DFT results

compound; space group; case; method; Pt magnetic moment at the saddle point [μB]; transition-state relaxation volume [Å3]; closest Pt-Al contact in the saddle-point configuration [Å]; closest Pt-Ti contact in the saddle-point configuration [Å]
AlTi2C; P63/mmc; interstitial Pt diffusion; r²SCAN; 0; 12.3; 2.31; 2.58